{"formula": "otherwise H-covered Si(001)-2×1 with rebonded SB steps", "case": "reaction H2O(g) → OH* + H* (dissociative adsorption) at the two atoms of the upper terrace's last dimer (bare Si and bare Si), 4.73 nm² cell", "xc": "transition-state theory on HSE06-D3(BJ)//r²SCAN+rVV10", "remark": "r2SCAN+rVV10 missed its lab check on barriers", "log k (base 10, s⁻¹) referenced to the adsorbed state, T = 1000 °C": 12.2}
{"formula": "dissociative electron ionisation of an isolated RuOI molecule giving neutral RuO, I⁺ and 2 outgoing electrons", "xc": "CCSD(T)//ωB97X-D3(BJ)", "remark": "not checked against measurements; some of this molecule's thresholds have a large triples correction; includes a large, rough spin-orbit shift; a ground state's spin is unsure", "E_th (thermochemical, 0 K) [eV]": 12.76}
{"formula": "gaseous MoCpCl(CO)", "case": "name: carbonylchloro(cyclopentadienyl)molybdenum", "xc": "binary-encounter-Bethe (BEB) theory on Hartree-Fock orbitals with an ωB97M-V threshold", "remark": "not checked against measurements; Hartree-Fock's electronic state may differ from DFT's", "electron-impact total ionization cross section (TICS) at 50 eV [Å²]": 19.2, "electron-impact total ionization cross section (TICS) at 70 eV [Å²]": 20.5, "electron-impact total ionization cross section (TICS) at 100 eV [Å²]": 20.1, "electron-impact total ionization cross section (TICS) at 200 eV [Å²]": 16.2, "electron-impact total ionization cross section (TICS) at 500 eV [Å²]": 9.60, "electron-impact total ionization cross section (TICS) at 1000 eV [Å²]": 5.85}
{"formula": "gas-phase dissociation InMe(NCO)⁺ → In(NCO) + CH3⁺", "xc": "ωB97M-V//ωB97X-D3(BJ)", "remark": "not checked against measurements", "energy of dissociation at 0 K [eV]": 3.47}
{"formula": "neutral Cu atom interacting with a neutral Kr atom in vacuum", "case": "lowest electronic state found, relative to the separated-atom limit", "xc": "scalar-relativistic ωB97M-V", "remark": "not checked against measurements", "interatomic potential energy U(r) at r = 1.2 Å [eV]": 44.70, "interatomic potential energy U(r) at r = 1.3 Å [eV]": 28.88, "interatomic potential energy U(r) at r = 1.4 Å [eV]": 18.64, "interatomic potential energy U(r) at r = 1.5 Å [eV]": 11.99, "interatomic potential energy U(r) at r = 1.6 Å [eV]": 7.680, "interatomic potential energy U(r) at r = 1.8 Å [eV]": 3.130}
{"formula": "amorphous Ru60W15N25", "case": "melt-quenched", "xc": "LDA on PBEsol geometries", "remark": "a learned potential made the glass", "electronic density of states at the Fermi energy [states/(eV atom)]": 0.72}
{"formula": "Pca2₁ ZrO2", "case": "ε_xx = ε_yy = -1% referred to the polar phase's (111) plane, this phase's own lowest-energy orientation", "xc": "LDA", "remark": "not checked against measurements", "energy relative to the polar o-phase (Pca2_1) film [meV per formula unit]": -0.1}
{"formula": "wurtzite AlN with Si on 4.17% of the cation sites and C on 4.17% of the anion sites", "case": "0 GPa, Al46Si2C2N46 quasirandom supercell, single configuration", "xc": "LDA", "remark": "not checked against measurements", "cell parameter a [Å]": 3.089, "c lattice parameter [Å]": 4.946}
{"formula": "α-cristobalite SiO2(101) with 4.9 Q3 silanols (single Si-OH) per nm²", "case": "reaction Y-O-H* + Hf(NMe2)4 → Y-O-Hf(NMe2)3* + HNMe2 (next cycle's ligand exchange; following O-H* + YCp3 → O-Y(C5H5)2* + CpH and then O-Y(C5H5)2* + H2O → O-Y(C5H5)(OH)* + CpH and then O-Y(C5H5)(OH)* + H2O → O-Y(OH)2* + CpH; the grafted Y is bonded to three O and one OH of the surface), cell cross-section 1.63 nm² parallel to the surface", "xc": "r²SCAN+rVV10", "remark": "this method missed its lab check on barriers; a barrierless path may exist; a lower path may exist; a surface group had already gained or lost an atom, unlike in the equation; includes a rearrangement after desorption; the reference surface relaxed to a lower form; the starting fragment isn't quite the equation's", "maximum uphill energy along the full pathway through desorption, from any state to any later one [eV]": 0.23}
{"formula": "amorphous HfO2 with 6.7 F per nm²", "case": "ligand transfer F* + HI → I* + HF, which hands I to a top Hf atom (originally bonded to 5 F and 1 O), 1.19 nm² cell", "xc": "r²SCAN+rVV10", "remark": "this method missed its lab check on barriers; one patch of a glass that a learned potential made; the barrier may be largely the molecule's release from another site; the products lie above the transition state; the saddle covers only part of the step; the surface is metastable, as it has a lower form", "activation energy from the adsorbed state [eV]": 0.71, "TS energy relative to separated reactants [eV]": 0.10, "effective activation energy E_a,eff (largest uphill climb from any state to a later one, desorption included) [eV]": 0.89}
{"formula": "VSi2(10-10) (C40 phase) with a clean, flat V-terminated surface", "case": "surface termination: first layer 0.64 Å above second layer ((Si)), primitive in-plane cell", "xc": "PBEsol + Boltzmann transport", "remark": "the same calculation in r2SCAN missed its lab check on pure metals", "degree of diffuse electron scattering, 1 - p (0 when purely specular)": 0.394, "resistivity size-effect coefficient per surface, Δρ × t, thick-film limit, average over current directions [μΩ cm nm]": 10.67, "dρ/d(1/t) per surface in the thick-film limit, J ∥ [1-210] [μΩ cm nm]": 13.28, "dρ/d(1/t) per surface in the thick-film limit, J ∥ [0001] [μΩ cm nm]": 8.05, "1 - p, unrelaxed (0 for a specular surface)": 0.366, "fully diffuse value of one surface's contribution to (ρ − ρ_0)d in a thick film [μΩ cm nm]": 27.08}
{"formula": "the reaction cyclo[C(CHC)CHCCHCHCH]* + O* → cyclo[C(CHC)CCCHCHCH]* + OH* on Ru(0001)", "xc": "optB88-vdW//rev-vdW-DF2", "remark": "the same calculation in rev-vdW-DF2 missed its lab check; a much lower path may exist", "E_act vs. separately adsorbed reactants [eV]": 2.07}
{"formula": "bulk solid ZnCl2", "sg": "Pna21", "case": "etch reaction ZnCl2(s) + 2 HCOOH(g) → Zn(HCOO)2(g) + 2 HCl(g)", "xc": "r²SCAN+rVV10", "overall reaction energy per atom removed [eV]": 2.41}
{"formula": "NH2/NH-terminated β-Si3N4(0001) (6.0 NH2/nm², 6.0 NH/nm²)", "case": "etch step (*N)2(*NH)Si(OCH3) + HF(g) + H2O(g) → (*N)2(*NH)SiF + CH3OH(g) + H2O(g) (HF replacing OCH3, with H2O as the proton's relay), computational cell spanning 1.50 nm² in the surface plane", "xc": "HSE06-D3(BJ)//r²SCAN+rVV10", "theoretical band gap of the thin slab before the reaction step, including surface states [eV]": 4.23, "vacuum-aligned HOMO level of the starting slab [eV]": -4.88, "slab conduction band minimum (CBM) including surface states, relative to vacuum, before reaction [eV]": -0.65, "theoretical electronic gap of the thin slab model at the TS geometry, counting surface states [eV]": 4.35, "theoretical E_g (thin slab with surface states, after the step, any gaseous product desorbed) [eV]": 4.30, "E_HOMO − E_vac of the slab (after the step, any gaseous product desorbed) [eV]": -5.04}
{"formula": "wurtzite-type Al0.67Sc0.33N(0001) capacitor with Ti-terminated TiC(111) electrodes at zero bias", "case": "t_FE = 8 cation layers, ordered alloy (minority-cation zigzag chains), B1-TiC strained to match the FE, single domain, abrupt electrode/FE interfaces", "xc": "LDA on r²SCAN+rVV10 geometries", "remark": "the same calculation in HSE06 missed its lab check; the electrode is strained by up to 7.1%; a band edge is near the Fermi level in r2SCAN+rVV10, so carriers may spill into the film", "Φ_n (P pointing away from the interface) [eV]": 0.45, "electron barrier height for polarization directed toward the interface [eV]": 0.09, "Φ_p (P pointing away from the interface) [eV]": 2.22, "Φ_p (P pointing toward the interface) [eV]": 2.58}
{"formula": "clean GaN(10-10)", "case": "reaction NH3(g) → NH2* + H* (dissociative adsorption; NH2 goes to the Al atom and H to the N atom) at two bonded surface atoms (bare Al and bare N), 1.32 nm² cell", "xc": "RPBE//r²SCAN+rVV10", "remark": "r2SCAN+rVV10 missed its lab check on barriers; a state may be no true minimum", "E_a,rev [eV]": 1.08}
{"formula": "gaseous NtBu", "case": "name: tert-butylnitrene", "xc": "PBE0-D3(BJ)//ωB97X-D3(BJ)", "remark": "not checked against measurements", "vertical ionisation energy (VIE) [eV]": 10.05, "AIE (cation rearranges) [eV]": 5.92, "vertical electron affinity (VEA) [eV]": 0.02, "vertical detachment energy of the anion [eV]": 0.26}
{"formula": "gaseous MoS3", "case": "name: molybdenum trisulfide", "xc": "binary-encounter-Bethe (BEB) theory on Hartree-Fock orbitals with an ωB97M-V threshold", "remark": "not checked against measurements; Hartree-Fock's electronic state may differ from DFT's", "electron-impact total ionization cross section (TICS) at 10 eV [Å²]": 0.249, "electron-impact total ionization cross section (TICS) at 12 eV [Å²]": 1.37, "electron-impact total ionization cross section (TICS) at 15 eV [Å²]": 3.95, "electron-impact total ionization cross section (TICS) at 20 eV [Å²]": 7.87, "electron-impact total ionization cross section (TICS) at 30 eV [Å²]": 12.3, "electron-impact total ionization cross section (TICS) at 50 eV [Å²]": 15.3}
{"formula": "single Ir adatom on fcc Co(100)", "xc": "RPBE", "d(ad–Co), shortest, most stable site [Å]": 2.42, "perpendicular height over the clean surface's highest atom, in the most favorable site [Å]": 1.65, "Bader charge at the most stable site [e]": -0.56, "unsigned Hirshfeld spin moment of the adatom in its ground-state adsorption site [μB]": 1.37}
{"formula": "Y-doped polar orthorhombic ZrO2 (Pca2₁) with Y on 6.25% of cation sites and charge-compensating vacancies on 1.56% of O sites", "case": "unstressed, one Zr30Y2O63 SQS, uniform polarization inversion, polar → tetragonal → reversed polar", "xc": "PBEsol", "remark": "not checked against measurements", "activation barrier for ferroelectric switching [meV per formula unit]": 30.2, "energy difference between the reversed and initial states at fixed dopant positions [meV per formula unit]": 13.0}
{"formula": "interstitial H in amorphous In-Ga-Zn oxide (In:Ga:Zn = 1:2:1)", "case": "charge -1, with H bonded to Zn at 1.67 Å, Ga at 1.86 Å, and 2.47 Å from the nearest O", "xc": "r2SCAN", "remark": "a learned potential made the glass; this method's wavenumbers just missed their lab check", "highest harmonic vibrational frequency of H [cm⁻¹]": 1477, "Bader charge of H [e]": -0.48}
{"formula": "polar orthorhombic (Pca21) ZrO2 with uncompensated vacancies on 1.56% of the O sites", "case": "stress-free, Zr32O63 cell, uniform polarization reversal through the tetragonal structure", "xc": "r²SCAN+rVV10", "remark": "this method missed its lab check; real films switch at far lower fields", "ideal coercive field from the steepest point of the switching energy profile, forward [MV/cm]": 10.7, "intrinsic switching field from the maximum slope of the energy path, backward [MV/cm]": 10.8}
{"formula": "atomic F adsorbed on Ir(111)", "xc": "r²SCAN+rVV10//rev-vdW-DF2", "remark": "the same calculation in rev-vdW-DF2 missed its lab check on binding energies", "harmonic-oscillator adsorption free energy at 10 Pa, 200 °C [eV]": -2.52, "harmonic-oscillator adsorption free energy at 10 Pa, 300 °C [eV]": -2.32, "harmonic-oscillator adsorption free energy at 10 Pa, 400 °C [eV]": -2.12}
{"formula": "thermal ALD of RhSi on Si-terminated MnP-type RhSi(011) (axes b < a < c) from Rh(acac)(CO)2, then SiHCl3, then H2", "case": "doses: 10 Pa for 2 s then 100 Pa for 10 s then 100 Pa for 10 s, with 5 s purges, acac: acetylacetonate", "xc": "a mean-field microkinetic model on rev-vdW-DF2 (worse than guessing on published processes)", "remark": "this model missed its lab check; growth from the precursor alone may be false; the precursor already loosens a ligand as it lands; the model has no sink for the precursor's carbon, so any that stays limits growth; some by-products' volatility is assumed; self-limited growth, off the film's composition", "net Rh atom uptake per ALD cycle at 400 °C [atoms/nm²]": 5.7, "net Si atom uptake per ALD cycle at 400 °C [atoms/nm²]": 3.1}
{"formula": "bare (111) face of copper", "case": "HfCl4 adsorbed on a full inhibitor layer of acetylacetone (enol) (bound by Hacac → C5H7O2* + ½ H2; 2.7 per nm²), less one molecule per cell,, cell footprint 1.48 nm²", "xc": "optB88-vdW//r²SCAN+rVV10", "remark": "not checked against measurements; its electronic state is in doubt; the inhibitors move aside, over an unknown barrier", "E_ads of the molecule (negative = bound) [eV]": -2.00}
{"formula": "SiO2/Si3N4 (model 2)", "case": "O atom (bonded to 2 Si at 1.69 to 1.70 Å with an angle of 115°; 2.3 Å from the defect's centre; 2.1 Å into the amorphous Si3N4 from the interface) at a Si dangling bond (backed by three N) (charge 0; spin moment 1 μB; 2.3 Å into the amorphous Si3N4 from the interface) in a stack", "xc": "HSE06 ΔSCF", "remark": "atoms' shifts narrowly missed their lab check; one small model of the interface; the mean of any spin-split line", "O 1s core-level shift (CLS) referenced to the same atom in the defect-free cell [eV]": 0.00}
{"formula": "gas-phase reaction YCl2I → YCl2 + I", "xc": "ωB97M(2)//PBE0-D3(BJ)", "remark": "not checked against measurements", "bond strength as the dissociation enthalpy at T = 298 K [kJ/mol]": 367.2}
{"formula": "the gas-phase dissociative ionization e⁻ + Ni(CO)2(OH2) → Ni(CO)(OH2) + CO⁺ + 2 e⁻", "xc": "PBE0-D3(BJ)//ωB97X-D3(BJ)", "remark": "not checked against measurements", "E_th (thermochemical, 0 K) [eV]": 15.27}
{"formula": "InGaZnO4 (amorphous, low density, 4.75 g/cm³)", "case": "In atom (neighbours O at 2.08, 2.09, 2.11 and 2.12 Å; H at 2.00 Å; nearest metal Zn at 3.13 Å; 2.0 Å from the defect) at an O vacancy holding two H (charge +1; as two H on metals; the missing O was bonded to 2 In and 1 Ga; nearest metals Ga at 1.7 Å, In at 2.0 Å, In at 2.4 Å, Ga at 3.3 Å and Zn at 3.9 Å)", "xc": "HSE06 on r²SCAN geometries", "remark": "a learned potential made the glass; the structure isn't a minimum in HSE06; this method's Ga and In couplings were 30 to 70% too small in two measured radicals; the isotropic part lacks core polarization; this form is never the stable one in HSE06", "¹¹⁵In isotropic hyperfine coupling constant [MHz]": -56.6, "principal ¹¹⁵In hyperfine coupling constant of least magnitude [MHz]": -55.4, "¹¹⁵In hyperfine coupling tensor principal component (intermediate in magnitude) [MHz]": -56.8, "¹¹⁵In hyperfine interaction along the principal axis of strongest coupling [MHz]": -57.5}
{"formula": "(2×1) oxygen-covered W(110) surface (½ ML in threefold sites)", "case": "MoF6 adsorbed, cell footprint 1.13 nm²", "xc": "transition-state theory on r²SCAN+rVV10", "remark": "not checked against measurements; includes a rearrangement of the surface", "Arrhenius E_des for intact molecular desorption at 250 °C [eV]": 1.81, "log10 of the pre-exponential factor for molecular desorption in s⁻¹ at 250 °C": 17.0, "common logarithm of k_des in s⁻¹ for the molecularly adsorbed species leaving intact at 150 °C": -4.6, "common logarithm of k_des in s⁻¹ for the molecularly adsorbed species leaving intact at 250 °C": -0.5, "common logarithm of k_des in s⁻¹ for the molecularly adsorbed species leaving intact at 350 °C": 2.3, "common logarithm of k_des in s⁻¹ for the molecularly adsorbed species leaving intact at 450 °C": 4.3}
{"formula": "aqueous cleavage of the Si-O bond of Si(OSi(OH)3)F2-OSi(OH)3 (a cluster model of SiO2) by F⁻", "case": "associative pathway, 3 additional explicit waters, etchant concentration 1 mol/L", "xc": "ωB97M-V/C-PCM//B3LYP-D4", "remark": "this method missed its lab check; in ωB97M-V/SMD it lies below a neighboring minimum, so is no barrier from that side", "ΔG(isolated reactants → H-transfer TS4) at 25 °C [kJ/mol]": 17.5, "Gibbs free energy at 25 °C of the fifth transition structure (breaking Si–O bond) referenced to the infinitely separated reactants [kJ/mol]": 12.8}
{"formula": "pseudomorphic Co/Mo(100)", "xc": "RPBE", "remark": "the same calculation in r2SCAN+rVV10 missed its lab check on wetting", "energy cost per film atom of growing monolayer 1 from strain-free bulk metal (negative when wetting is favoured) [eV]": -0.25, "layer 2 addition energy per atom, relative to the equilibrium bulk metal [eV]": 0.13, "layer 3 addition energy per atom, relative to the equilibrium bulk metal [eV]": 0.23, "surface energy change Δγ at 1 ML, with the film metal referenced to its bulk [J/m^2]": -0.40, "E_b(1 ML) = (E_slab + N E_atom − E_ML/slab)/N [eV]": 4.60, "first-monolayer subsurface energy relative to the surface overlayer, per atom (negative if burial is favoured) [eV]": 0.60}